Compound; Symmetry; Case; Method; Remark; Result
InNiBi (110) surface; F-43m; 9.0 Å slab; r2SCAN; -; work function 4.28 eV
BaGa2O4 (barium gallate); P6322; -; HSE06+BSE; -; 589 nm refractive index with excitonic contributions included 1.912
Pt2Cu; Cmcm; -; r2SCAN+SOC; -; density of states within about 0.2 eV of the Fermi energy 0.816 states/eV per atom
Ga5As3Sb2; I-4m2; neutral antimony vacancy (VSb), supercell size: 30 atoms, reference: pure elements; optB86b-vdW; doubtful: it includes the strain energy of another functional's geometry; formation energy 2.30 eV